TiS$_{5}$ (Cmcm), n-type conduction by r2SCAN+SOC (remark: The undoped crystal's own electrons and holes change the coefficient by 10 μV/K or more up to 10¹⁹ per cm³ at 300 K, up to 10²⁰ at 600 K and up to 10²⁰ at 900 K, and the second set's often at heavier doping and lower temperature too. Those values hang on the gap, and on giving electrons and holes the same relaxation time. r2SCAN usually makes a gap too narrow. HSE06 gives these bands a gap of 0.06 eV) -> peak τ-scaled power factor σS²/τ at 300 K 12 ×10¹⁰ W/(m K² s), peak τ-scaled power factor σS²/τ at 600 K 21 ×10¹⁰ W/(m K² s), peak τ-scaled power factor σS²/τ at 900 K 33 ×10¹⁰ W/(m K² s)
Ag$_{2}$CdSnSeS$_{3}$ (Cm) by HSE06+SOC -> undoped conductivity σ divided by scattering time τ at 600 K 6.9e-05 ×10¹⁸ per Ω m s, undoped conductivity σ divided by scattering time τ at 900 K 0.0055 ×10¹⁸ per Ω m s
C$_{4}$H$_{8}$Cl$_{2}$CoO$_{2}$ (C2/c) by r2SCAN+rVV10 -> mean on-site interatomic force constant (IFC) for Co 122 N/m, mean on-site interatomic force constant (IFC) for H 231 N/m, mean on-site interatomic force constant (IFC) for C 824 N/m, mean on-site interatomic force constant (IFC) for O 454 N/m, mean on-site interatomic force constant (IFC) for Cl 66 N/m
BaSiP$_{2}$ (C2/c), at 300 K by r2SCAN+rVV10 -> cutoff frequency for 50% of the phonon heat transport 39 cm^-1, cutoff frequency for 90% of the phonon heat transport 348 cm^-1
Ruddlesden–Popper Cs2SnI2Cl2 (I4/mmm), electrons by r2SCAN+SOC -> maximum power factor divided by relaxation time at 600 K with a Seebeck coefficient magnitude of at least 100 μV/K 11 ×10¹⁰ W/(m K² s), maximum power factor divided by relaxation time at 900 K with a Seebeck coefficient magnitude of at least 100 μV/K 32 ×10¹⁰ W/(m K² s)
Cd$_{3}$BeO$_{4}$ (Pmn2$_{1}$) by r²SCAN (remark: signs depend on the cell's orientation) -> electronic contribution to the Pockels coefficient r$_{33}$ -4.07 pm/V, electronic contribution to the Pockels coefficient r$_{13}$ 2.96 pm/V, electronic contribution to the Pockels coefficient r$_{51}$ 2.97 pm/V, electronic contribution to the Pockels coefficient r$_{42}$ 2.36 pm/V, electronic contribution to the Pockels coefficient r$_{23}$ 2.37 pm/V
SrP$_{2}$ (P2$_{1}$/c), n-type conduction by HSE06+SOC -> thermopower at 900 K for a doping level of 1e+18 cm⁻³ -614 μV K⁻¹, thermopower at 900 K for a doping level of 1e+19 cm⁻³ -418 μV K⁻¹, thermopower at 900 K for a doping level of 1e+20 cm⁻³ -236 μV K⁻¹, thermopower at 900 K for a doping level of 1e+21 cm⁻³ -114 μV K⁻¹
Li8N2Te (I41md) by r²SCAN (remark: without LO-TO splitting) -> highest Γ-point phonon frequency 648 cm^-1
MgSc$_{2}$S$_{4}$ (Fd$\bar{3}$m) by r²SCAN -> static dielectric constant 13.9
ScAlCO (R$\bar{3}$m), hole carriers by r2SCAN+SOC (remark: The undoped crystal's own electrons and holes change the coefficient by 10 μV/K or more up to 10¹⁸ per cm³ at 600 K and up to 10¹⁹ at 900 K, and the second set's often at heavier doping and lower temperature too. Those values hang on the gap, and on giving electrons and holes the same relaxation time. r2SCAN usually makes a gap too narrow. HSE06 gives these bands a gap of 1.18 eV) -> thermopower at 900 K for a doping level of 1e+18 cm⁻³ 29 μV K⁻¹, thermopower at 900 K for a doping level of 1e+19 cm⁻³ 292 μV K⁻¹, thermopower at 900 K for a doping level of 1e+20 cm⁻³ 247 μV K⁻¹, thermopower at 900 K for a doping level of 1e+21 cm⁻³ 67 μV K⁻¹
Mg$_{3}$Nb$_{6}$O$_{11}$ (P$\bar{3}$m1) by r²SCAN (remark: By 300 K the gap moves by over half of itself, which is too much for a theory of second order) -> hole Fröhlich coupling constant 1.4, Fröhlich α for electrons 1.1
MgGeF$_{6}$ (Fm$\bar{3}$m), hole carriers by HSE06+SOC -> thermopower at 300 K for a doping level of 1e+18 cm⁻³ 810 μV K⁻¹, thermopower at 300 K for a doping level of 1e+19 cm⁻³ 612 μV K⁻¹, thermopower at 300 K for a doping level of 1e+20 cm⁻³ 414 μV K⁻¹, thermopower at 300 K for a doping level of 1e+21 cm⁻³ 217 μV K⁻¹
SrC$_{2}$O$_{4}$·H$_{2}$O (P$\bar{1}$), n-type conduction by HSE06+SOC -> thermopower at 300 K for a doping level of 1e+18 cm⁻³ -677 μV K⁻¹, thermopower at 300 K for a doping level of 1e+19 cm⁻³ -479 μV K⁻¹, thermopower at 300 K for a doping level of 1e+20 cm⁻³ -284 μV K⁻¹, thermopower at 300 K for a doping level of 1e+21 cm⁻³ -108 μV K⁻¹
BaGeSe$_{2}$ (Pmc2$_{1}$), at 600 K by r2SCAN+rVV10 -> median mean free path of heat carriers 8.9 nm, median group velocity of heat-carrying phonons 1.8 km s⁻¹, median lifetime of the phonons responsible for heat conduction 4.6 ps
TaRuAs (F$\bar{4}$3m), n-type conduction by HSE06+SOC -> maximum power factor divided by relaxation time at 300 K with a Seebeck coefficient magnitude of at least 100 μV/K 9.2 ×10¹⁰ W/(m K² s), maximum power factor divided by relaxation time at 600 K with a Seebeck coefficient magnitude of at least 100 μV/K 51 ×10¹⁰ W/(m K² s)
3R-MoSeS (R3m) by r2SCAN+SOC (remark: The undoped crystal's own electrons and holes change the coefficient by 10 μV/K or more up to 10¹⁸ per cm³ at 900 K, and the second set's often at heavier doping and lower temperature too. Those values hang on the gap, and on giving electrons and holes the same relaxation time. r2SCAN usually makes a gap too narrow. HSE06 gives these bands a gap of 1.34 eV) -> undoped conductivity σ along lattice vector a divided by scattering time τ at 600 K 0.0010 ×10¹⁸ per Ω m s, undoped conductivity σ along lattice vector a divided by scattering time τ at 900 K 0.041 ×10¹⁸ per Ω m s, intrinsic electrical conductivity in the c direction divided by the relaxation time at 600 K 0.00082 ×10¹⁸ per Ω m s, intrinsic electrical conductivity in the c direction divided by the relaxation time at 900 K 0.032 ×10¹⁸ per Ω m s